{"compound": "tetragonal Ag₂InGaTe₄", "space_group": "I4̄, #82", "method": "the study of doping limits (r2SCAN, against HSE06's band edges)", "n-type Fermi-level pinning position below the conduction band edge [eV]": 0.13, "p-type Fermi-level pinning energy above the valence-band maximum [eV]": -0.15, "min(n-type doping limit below CBM, p-type doping limit above VBM) [eV]": -0.15}
{"compound": "hexagonal CsNdO₂", "space_group": "P6₃/mmc, #194", "method": "the study of doping limits (r2SCAN, against HSE06's band edges)", "n-type Fermi-level pinning position below the conduction band edge [eV]": 0.51, "p-type Fermi-level pinning energy above the valence-band maximum [eV]": 0.72}